DFT results

As measured, undoped PtS2 (P-3m1) has a band gap of 0.95 eV. At the DFT-HSE06 level, a Co substitutional on Pt (Co_Pt) in 1T-platinum disulphide (doped with 11.1% cobalt) shows a calculated largest E_g near the Fermi energy of 0.746 eV and a calculated ε(lowest unoccupied) − ε(highest occupied) of 0.000 eV.
According to DFT (LDA), a neutral Al antisite on the As site (Al_As) (next to 3 Al and 1 In) in InAl3As3Sb in Amm2 (32-atom simulation cell, with respect to the elemental phases) (remark: doubtful: it includes the strain energy of another functional's geometry) has an E_f of 2.88 eV.